DFT results

Within rev-vdW-DF2, the reaction CH2N* → HCN* + H* on Mo(321) (remark: this method missed its lab check) is found to have an activation barrier relative to the adsorbed reactant of 0.65 eV. Within DFT (r2SCAN), an O atom (bonded to 1 In and 2 Ga; 3.51 Å from the defect) at an O vacancy holding one H (charge +1; as H on metal; the missing O was bonded to 3 In; nearest metals In at 1.9 Å, In at 2.1 Å, In at 2.1 Å, Zn at 3.2 Å and Zn at 3.4 Å) in InGaZnO₄ in a low-density amorphous state at 4.75 g/cm³ (remark: not checked against measurements; a learned potential made the glass; without the cell's charged background, about 0.2 eV higher per unit of positive charge; with the core hole its sign may differ) is found to have a ΔEB(O 1s, initial state) with respect to the pristine-film O average of -0.09 eV and an initial-state oxygen 1s core-electron binding energy minus that of the same atom without the defect of -0.04 eV. An O atom (of a hydroxyl; neighbours Zn at 1.94 Å (which has 4 O), Zn at 2.11 Å (4 O), In at 2.30 Å (6 O); H at 0.975 Å; 0.98 Å from the defect) at interstitial H (charge +1; as a hydroxyl; nearest metals Zn at 2.3 Å, Zn at 2.5 Å, Zn at 2.5 Å, In at 2.6 Å and In at 2.7 Å) in amorphous In-Ga-Zn oxide (In:Ga:Zn = 3:1:2) (1 eV broadening, energy scale calibrated to ZnO's measured peak) was studied in LAK with a full core hole on r²SCAN geometries (remark: such values missed their lab check; a learned potential made the glass), where its leading-edge position of the O K-edge XAS at σ_abs = 0.25 Mb equals 533.91 eV, its normalized first moment of the O K-edge XAS spectrum over 528–548 eV equals 539.19 eV, its location of the 1st of 2 maxima in the O K-edge absorption cross-section equals 536.0 eV and its O K-edge XAS peak position (peak 2 of 2) equals 539.3 eV. Within r²SCAN + SOC + Boltzmann transport with a constant mean free path, LaAu (Pnma) (r2SCAN structure, axes b < c < a) (remark: the same calculation in r2SCAN missed its lab check; a component's sign depends on the scattering that is assumed) is found to have an ordinary Hall coefficient R0 at 295 K in a weak field parallel to a (negative for electron-like carriers) of 4.08 ×10⁻¹⁰ m³/C, an ordinary Hall effect (OHE) coefficient in a weak b-axis magnetic field at 295 K (negative for electrons) of 3.47 ×10⁻¹⁰ m³/C, a 295 K low-field ordinary Hall coefficient (B along c, electrons negative, holes positive) of -1.71 ×10⁻¹⁰ m³/C and an ordinary Hall effect (OHE) coefficient averaged over orientations at 295 K (weak field, negative for electrons) of 1.95 ×10⁻¹⁰ m³/C. the reaction AlH(CH3)2F* + IrF5* → Ir(CH3)F5* + AlH(CH3)F* on Al/Ir-terminated IrAl(110) was studied in harmonic transition-state theory on r²SCAN+rVV10//rev-vdW-DF2 (remark: the same calculation in rev-vdW-DF2 missed its lab check on barriers; a bond is so stretched that an adsorbate may be little more than its pieces; the barrier may be far too high, as the path may not begin at the reactant's lowest pose; only an estimate, as no saddle converged), where its common logarithm of the rate constant of the forward reaction in s⁻¹ per site, at 200 °C and unit coverages equals -5.2, its common logarithm of the rate constant of the forward reaction in s⁻¹ per site, at 300 °C and unit coverages equals -1.7, its common logarithm of the rate constant of the forward reaction in s⁻¹ per site, at 400 °C and unit coverages equals 0.7 and its 300 °C reverse rate constant per site at unit coverages, log10(k/s⁻¹) equals 4.2. interstitial fluorine in amorphous indium gallium oxide (In:Ga = 1:2) (fluoride site in the -1 state, F bound to 2 Ga (2.01, 2.05 Å), EF at the CB edge, ref. ½F₂) was studied in HISS (remark: a learned potential made the glass; not checked against measurements; one site in one model), where its formation energy in charge state -1 equals -3.78 eV. The reaction [C4H12NSi]* + MoCl5 → Cl* + [C4H12NSi]MoCl4* at a full inhibitor layer of (dimethylamino)trimethylsilane (bound by SiMe3(NMe2) → SiC4H12N* + CH3*; 0.9 per nm²) on unpassivated a-Al₂O₃ slab without adsorbates (lateral cell area 1.11 nm², under 10 Pa of gas) was studied in transition-state theory on r²SCAN+rVV10 (remark: not checked against measurements; from a constrained structure, not a true saddle; one patch of a glass that a learned potential made; the true top may be higher; with estimated vibrations), where its log10(ν / s⁻¹) of the reaction out of the adsorbed state at 400 °C equals 13.2 and its decadic logarithm of the rate coefficient in s⁻¹ for reaction out of the adsorbed state at 400 °C equals 0.0. the aqueous cleavage of the Si-N bond of Si(NH2)3-NHSiH3 (a cluster model of silicon nitride) by water (helped by ethylenediamine) (3 further explicit waters, etchant at 1 mol/L, associative path) was studied in r²SCAN-D4/SMD//B3LYP-D4 (remark: this method missed its lab check; probably overstates the barrier, as another protonated group would leave first; ωB97M-V's Si-N barriers are far below those from measured etch rates), where its Gibbs free energy of activation ΔG‡ at 25 °C for the greatest climb from the reactants or any previously reached minimum equals 61.9 kJ/mol and its log₁₀(k_TST/s⁻¹) per bond (25 °C, [etchant] = 1 M) equals 1.9. a layer of NH adsorbed on the nitrogen-terminated (10-11) face of epsilon-TaN (1.12 nm² surface supercell) was studied in RPBE//rev-vdW-DF2 (remark: not checked against measurements; the surface itself rearranges; lies above a mixture of thinner and denser layers in rev-vdW-DF2), where its ΔEf per adsorbate at 10.7 nm^-2 vs. NH₃(g) and H₂(g), mean equals 0.44 eV. SrMg₂ Laves phase (r2SCAN-relaxed structure) was studied in LAK + Boltzmann transport with a constant relaxation time (remark: the same calculation in r2SCAN missed its lab check on Hall coefficients for a constant mean free path), where its ordinary Hall coefficient R0 at 295 K in a weak field parallel to a (negative for electron-like carriers) equals 8.25 ×10⁻¹⁰ m³/C, its 295 K low-field ordinary Hall coefficient (B along c, electrons negative, holes positive) equals 3.52 ×10⁻¹⁰ m³/C and its ordinary Hall effect (OHE) coefficient averaged over orientations at 295 K (weak field, negative for electrons) equals 6.67 ×10⁻¹⁰ m³/C. Within optB88-vdW//r²SCAN+rVV10, tetrakis(dimethylamido)hafnium adsorbed on a full inhibitor layer of CF3COOH (bound by CF3COOH + OH* → C2O2F3* + H2O; 4.2 per nm²), less one molecule per cell, on a-HfO₂ slab with 6.7 surface OH per nm² (1.19 nm² surface unit cell) (remark: not checked against measurements; one patch of a glass that a learned potential made) is found to have a molecular ΔE_ads (negative for binding) of -1.19 eV. Within DFT (r2SCAN), a freestanding nanowire (growth direction [111], diameter 0.62 nm) of zirconium nitride (Fm-3m) (20 atoms per unit cell, composition Zr₁₀N₁₀, T = 300 K, transport along the wire axis) (remark: not checked against measurements; magnetic here, unlike the bulk, perhaps spuriously) is found to have a ballistic conductance at E − EF = -0.2 eV of 0.931 G₀, a ballistic conductance at E − EF = -0.1 eV of 0.554 G₀, a ballistic conductance at E − EF = +0.1 eV of 0.570 G₀ and a ballistic conductance at E − EF = +0.2 eV of 1.40 G₀. Within LAK on r²SCAN geometries, an In atom (bonded to 5 O; 3.52 Å from the defect) at interstitial H (charge +1; as a hydroxyl; nearest metals Ga at 2.4 Å, Zn at 2.5 Å, Ga at 2.5 Å, Ga at 2.8 Å and In at 2.9 Å) in amorphous phase of In-Ga-Zn-O with 2:2:1 cation stoichiometry (remark: such values missed their lab check, which had only other elements; a learned potential made the glass; includes a lasting rearrangement of the glass) is found to have a ¹¹⁵In NQCC (C_Q) of 306 MHz. aqueous [Cu(C6H5O2)(OH)]⁻ (linear, singlet, ligand bound by 1 phenolic O, protonated at phenolic O; ligand, in any protonation state: catecholate) was studied in B3LYP-D4/C-PCM with no outer waters, where its length of the O–H bond to the most positive H atom equals 0.977 Å, its vibrational ZPE equals 287.6 kJ/mol and its coordination number of copper equals 2. Within RPBE//rev-vdW-DF2, Ni(CO) on Si-terminated NiSi₂(111) (remark: the same calculation in rev-vdW-DF2 missed its lab check) is found to have a formation energy relative to Ni(s), CH₄(g), H₂O(g) and H₂(g) of 1.07 eV. The reaction Hf* + 4 F* + HCl(g) → Hf vacancy + HfF3Cl(g) + HF(g) at a top Hf atom (originally bonded to 6 F) on HfF₄ in amorphous form (surface unit cell of 1.39 nm²) was studied in RPBE//r²SCAN+rVV10 (remark: r2SCAN+rVV10 missed its lab check on which materials etch; one site of one small amorphous model), where its overall reaction energy per atom removed equals 0.92 eV. Within DFT (r2SCAN), O at the coincidence interface of Cu(111) with Al-terminated α-Al2O3(0001) (one solute atom per 0.72 nm², matched at 13:4 surface cells, rotated by 13.9°, Al2O3 strained by -4.2% and -4.2%) (remark: not checked against measurements; an idealized interface, with no sites tried inside the Al2O3; the cell's two interfaces act on each other across the thin layer) is found to have a minimum segregation energy over all sites, relative to an interstitial site in bulk Cu (negative if bound) of -2.83 eV. a two-atom system of uncharged Rh and In in free space (lowest-lying state found, central collision (b = 0), energy in the centre-of-mass frame) was studied in scalar-relativistic LDA (remark: not checked against measurements), where its distance of closest approach at 1 eV equals 1.853 Å, its distance of closest approach at 3 eV equals 1.788 Å, its distance of closest approach at 10 eV equals 1.647 Å, its distance of closest approach at 30 eV equals 1.454 Å, its distance of closest approach at 100 eV equals 1.197 Å and its distance of closest approach at 300 eV equals 0.946 Å. Within binary-encounter-Bethe (BEB) theory on Hartree-Fock orbitals with an ωB97M-V threshold, gaseous InH(NH2) (name: amidohydridoindium) (remark: not checked against measurements) is found to have a 8 eV total electron ionisation (EI) cross-section of 0.0427 Å², a 10 eV total electron ionisation (EI) cross-section of 0.383 Å², a 12 eV total electron ionisation (EI) cross-section of 0.929 Å², a 15 eV total electron ionisation (EI) cross-section of 1.89 Å², a 20 eV total electron ionisation (EI) cross-section of 3.42 Å² and a 30 eV total electron ionisation (EI) cross-section of 5.31 Å². H⁻ formation from gas-phase PdH₂⁻ by neutral loss of PdH was studied in ωB97M-V//ωB97X-D3(BJ) (remark: not checked against measurements), where its dissociation energy D_0 equals 2.60 eV. Ge(111), with one H on each top Ge atom, after replacing 4.8 H per nm² by I (1.25 nm² cell) was studied in r²SCAN+rVV10 (remark: from a provisional projection), where its average back-bond ICOHP to Ge before surface modification (bonds that stay intact, surface Ge that receives 1 added I) equals -5.29 eV and its final-state average ICOHP of the unbroken back bonds to Ge of surface Ge atoms having 1 added I neighbors equals -5.24 eV. Mg on Si's site next to a vacancy of N in β-Si3N4 (P63/m) (charge -1, Cs symmetry) was studied in HSE06 at r²SCAN's lattice, where its interatomic distance d_Mg–N from the defect Mg, averaged over 3 adjacent N atoms equals 1.946 Å. Within r²SCAN + harmonic transition-state theory, an O vacancy near the amorphous-Al₂O₃/bixbyite-In₂O₃(001) interface (1.2 Å into the amorphous Al2O3 from interface 1, total charge +2, reaction: H in the O vacancy + H on a nearby anion → the vacancy + H2) (remark: one path at one site in one model; the reactants have a lower arrangement; only H's modes are counted; no tunnelling; not checked against measurements) is found to have a kH/kD for the forward reaction at 125 °C of 4.1 and a kH/kD for the forward reaction at 400 °C of 2.5. outward diffusion of B at the Al-terminated θ-CuAl2(001) surface (1.4 B atoms/nm², from its most stable site 2.15 to 4.3 Å deep to that up to 2.15 Å deep) was studied in RPBE + harmonic transition-state theory on rescaled rev-vdW-DF2 geometries and vibrations (remark: not checked against measurements), where its log₁₀ rate constant (s⁻¹) at 200 °C equals 7.1, its log₁₀ rate constant (s⁻¹) at 300 °C equals 8.1 and its log₁₀ rate constant (s⁻¹) at 400 °C equals 8.9. Within LAK, LaPdO3 (Pnma) (r2SCAN structure, axes c < a < b) is found to have an areal ballistic conductance for transport normal to the (111) plane of 0.415 ×10¹⁵ S/m². The reaction [C5H7O2]* + Ru(PhEt)(Et-chd) → [C5H7O2]Ru(PhEt)* + Et-chd (Ru(PhEt)(Et-chd) = (1-ethyl-1,4-cyclohexadiene)(ethylbenzene)ruthenium) at a full inhibitor layer of acetylacetone (enol) (bound by Hacac → C5H7O2* + ½ H2; 3.4 per nm²), less one molecule per cell, on clean TiN(100) surface (1.78 nm² surface unit cell) was studied in optB88-vdW//r²SCAN+rVV10 (remark: not checked against measurements; a higher saddle may lie on the way; from a constrained structure, not a true saddle; its electronic state is in doubt), where its activation barrier relative to the adsorbed state equals 2.25 eV. ferroelectric Pca21-phase HfO₂ with uncompensated V_O (3.12% of O sites) ((001) film at 0% biaxial strain, Hf32O62 cell, lowest unconstrained path found for polarization reversal in 32 formula units) was studied in r²SCAN+rVV10, where its V‡ per cation site equals 32.94 Å3 and its theoretical E_gap (at the transition state) equals 1.60 eV. the electron-induced dipolar dissociation of gaseous MoS₂ into S⁻ and MoS⁺ was studied in CCSD(T)//ωB97X-D3(BJ) (remark: not checked against measurements; some of this molecule's thresholds have a large triples correction; spin-contaminated), where its 0 K thermochemical threshold energy equals 9.96 eV. Within rev-vdW-DF2//r²SCAN+rVV10, the reaction O-H* + MoF6 → O-MoF5* + HF at a full inhibitor layer of butylphosphonic acid (bound by BuPO3H2 + OH* → PC4H10O3* + H2O; 3.4 per nm²), less one molecule per cell, on a-SiO₂ slab with 4.1 surface OH per nm² (1.45 nm² surface unit cell) (remark: not checked against measurements; an unconfirmed saddle; one patch of a glass that a learned potential made; the slab has a lower form) is found to have a TS energy relative to separated reactants of 0.64 eV and an activation barrier relative to the adsorbed state of 1.42 eV. An O atom (bonded to 2 In and 1 Ga; to 2 In and 2 Ga without the defect; 2.95 Å from the defect) at an O vacancy (charge +2; the missing O was bonded to 2 In and 1 Ga; nearest metals In at 2.0 Å, In at 2.4 Å, Ga at 2.6 Å, Ga at 3.0 Å and Ga at 3.4 Å) in amorphous phase of In-Ga-Zn-O with 3:2:1 cation stoichiometry was studied in DFT (r2SCAN) (remark: not checked against measurements; a learned potential made the glass; without the cell's charged background, about 0.2 eV higher per unit of positive charge; with the core hole its sign may differ), where its ΔEB(O 1s, initial state) with respect to the pristine-film O average equals -0.29 eV and its initial-state oxygen 1s core-electron binding energy minus that of the same atom without the defect equals -0.10 eV. the aqueous cleavage of the Si-C bond of SiF3-CH3 (a cluster model of a low-k organosilicate) by OH⁻ (3 further explicit waters, etchant at 1 mol/L, associative path) was studied in PBE0-D3(BJ)/SMD//B3LYP-D4 (remark: this method missed its lab check; the change with temperature is unreliable), where its log₁₀(k_TST/s⁻¹) per bond (80 °C, [etchant] = 1 M) equals -7.3. Within HSE06 on r²SCAN+rVV10 geometries, ferroelectric Pca21-phase HfO₂ with uncompensated V_O (1.56% of O sites) ((111) film at 0% biaxial strain, Hf32O63 cell, uniform polarization reversal through the tetragonal structure) (remark: not checked against measurements) is found to have a ΔEsw (switching barrier) of 77.9 meV per formula unit.